Calculated properties

Calculations on Sr4Fe3IrO12 (strontium iron iridium oxide) (P4/m) with HSE06 yield a calculated band gap of 1.16 eV.

With r2SCAN, we obtain for Ca6ZnGa5 (Cmmm) a states at the Fermi level per eV per atom of its element (Ca 3d) of 0.33, a states at the Fermi level per eV per atom of its element (Zn 3d) of 0.007, a states at the Fermi level per eV per atom of its element (Ga 4s) of 0.036 and a states at the Fermi level per eV per atom of its element (Ga 4p) of 0.54.

Calculations on C10H20CaN2O8S2 (P-1) with r2SCAN+rVV10 yield an elastic constant (C11) of 25.2 GPa, an elastic constant (C12) of 14.4 GPa, an elastic constant (C13) of 21.9 GPa, an elastic constant (C22) of 35.6 GPa, an elastic constant (C23) of 25.5 GPa and an elastic constant (C33) of 64.5 GPa.

Calculations on the Fe-Pt compound Fe3Pt2 (P4/mmm) with r2SCAN yield a mean Bader charge (Fe) of 0.53 e and a mean Bader charge (Pt) of -0.79 e.

With r2SCAN+rVV10, we obtain for AgSrBrCl2 (P2_1/m) an electron mass (along b) of 0.35 m_e, an electron mass (at 18° from the normal to the ab plane) of 0.53 m_e and an electron mass (at 18° from a) of 0.67 m_e.

Calculations on Sr2In2Al (C2/m) with r2SCAN yield an absorption of a small sphere in water (400 to 700 nm) of 16 μm²/μm³ and an absorption of a small sphere in water (700 to 1350 nm) of 5.2 μm²/μm³.

Calculations on ordered V2In0.5Al0.5N (P-6m2) with r2SCAN yield a states at the Fermi level per eV per atom of its element (V 3d) of 0.94, a states at the Fermi level per eV per atom of its element (In 5s) of 0.015, a states at the Fermi level per eV per atom of its element (In 5p) of 0.071, a states at the Fermi level per eV per atom of its element (Al 3p) of 0.098 and a states at the Fermi level per eV per atom of its element (N 2p) of 0.073.

Calculations on RhBO3 (R-3c) with r2SCAN yield a bulk modulus of 231 GPa.